{"formula": "LiSrCuCl3F3", "sg": "P1", "xc": "DFT-r2SCAN", "remark": "not the ground state", "volume [Å3/atom]": 17.4}
{"formula": "CaO", "sg": "P63mc", "xc": "r²SCAN+rVV10", "wavenumber of the lowest-lying optical phonon at the Brillouin zone centre (negative if imaginary) [cm-1]": 100.6}
{"formula": "Zr3AgAl3Si2", "sg": "P-62m", "xc": "DFT-HSE06", "remark": "without LO-TO splitting", "highest phonon wavenumber at q = 0 (without LO–TO splitting) [cm-1]": 357}
{"formula": "ScGa2N3", "sg": "Cmc21", "xc": "DFT-r2SCAN", "remark": "without LO-TO splitting", "highest phonon wavenumber at q = 0 (without LO–TO splitting) [cm-1]": 718}